DFT results

## MoTe2–MoSe2 mixed crystal with 15% MoSe2 and Nb impurities at a density of 10^19.4 cm⁻³ (growth conditions: 675 °C, anion share 0.1)
VASP (PBEsol) results
log10 p (cm^-3): 19.19
dopant supersaturation: -0.606 eV

## PtEr2 (space group Pnma, no. 62)
DFT-r2SCAN results
theoretical density: 12.24 g cm⁻³
density of states at the Fermi energy: 0.84 per eV per atom

## ThW2O8 (space group I4/m)
DFT-r2SCAN results
theoretical density: 5.67 g cm⁻³
signed distance to the hull of all other phases (positive above): 17 meV atom⁻¹
cohesive energy E_c: 6.84 eV/atom

## VAg3S4 (space group Pmn21, no. 31)
DFT-r2SCAN results
theoretical density: 4.73 g cm⁻³
signed distance to the hull of all other phases (positive above): -23 meV atom⁻¹
cohesive energy E_c: 3.63 eV/atom

## SnNiY (space group Pnma, no. 62)
DFT-r2SCAN results
calculated bandgap energy: 0.0 eV

## TeClF5 (space group P1, no. 1)
r2SCAN+rVV10 results
net magnetization: 0.0 Bohr magnetons per atom

## RhB (space group Cmcm, no. 63), (111) facet
DFT-r2SCAN results
electron work function: 5.2 eV

## Pd/Ru/Ir(111) at +1.5% strain
VASP (RPBE) results
d-band center: -2.06 eV
lowest second-layer exchange energy: 0.74 eV
vertical distance of OH above the scaling line: -0.13 eV
oxygen reduction reaction (ORR) overpotential: 0.849 V